Simulation summary

SrAg9Zn2 (space group I41/amd) / r2SCAN / bulk modulus: 82 GPa
KLiTe2 (space group Pnma) / r²SCAN+rVV10 / bulk modulus: 20 GPa
Pd4InSb (space group Pnma) / r2SCAN / bulk modulus: 131 GPa
Tl2ZnSnS4 (space group I-42m) / r²SCAN+rVV10 / bulk modulus: 36 GPa
Zr3Ni6Al2 (space group Im-3m) / r2SCAN / bulk modulus: 158 GPa
Pd4Au5 (space group I4/mmm) / r2SCAN / bulk modulus: 169 GPa
LiSn3 (space group I4/mmm) / r²SCAN+rVV10 / bulk modulus: 48 GPa
Zr4Os2N (space group Fd-3m) / r2SCAN / bulk modulus: 204 GPa